First-principles data

compound & system & theory & remark & quadrupole coupling C_Q of ¹⁷O [MHz] & field-gradient asymmetry η \\
\hline
a-InGaZnO4 obtained at a quenching rate of 3 K ps⁻¹ & O atom (neighbours Ga at 1.80 Å (which has 4 O), Zn at 1.91 Å (4 O), In at 2.21 Å (5 O); 3.5 Å from the defect) at an O vacancy holding one H (charge -1; as H on metal; the missing O was bonded to 2 In and 1 Ga; nearest metals Ga at 1.5 Å, In at 1.8 Å, In at 2.3 Å, Zn at 3.1 Å and Zn at 3.2 Å) & LAK on r2SCAN geometries & such values missed their lab check; a learned potential made the glass; it may ionize in a larger cell; metals trap two of the electrons, and in HSE06 such forms are almost never as stable as charge +1; the sign means little, as η is near 1 & 4.40 & 0.91 \\